According to PET-OMAD-S (machine-learned potential), MgRbTeI (P3m1, trigonal) has a bulk modulus of 20 GPa.
At the MACE-MPA-0 (machine-learned potential) level, Zn2Ir2La (I4/mmm, tetragonal) shows a bulk modulus of 110 GPa.
According to GGA-PBEsol, InMgNb4Hf4 (Cmmm, orthorhombic) has a bulk modulus of 114 GPa.
According to MACE-MPA-0 (machine-learned potential), Sc2PSb (P4/mmm) has a bulk modulus of 75 GPa.
At the HSE level, PtRh2ScB (P4/mmm, tetragonal) shows a bulk modulus of 218 GPa.
According to PET-OMAD-S (machine-learned potential), HfLaN2 (R-3m, rhombohedral) has a bulk modulus of 176 GPa.
At the PET-OMat-S (machine-learned potential) level, GaInAsN (P3m1) shows a bulk modulus of 68 GPa.
At the LDA level, Ga3AgAs2Se2 (P-4m2, tetragonal) shows a bulk modulus of 71 GPa.